Computed values

When TiMoGe4 (space group C2/m) (lattice fixed to that of VMoGe4) is calculated with HSE, the calculated band gap is 0.00 eV.
We ran HSE on ZrTiBSe (space group P-6m2) (lattice fixed to that of ZrTiCSe) and found that its calculated band gap is 0.00 eV.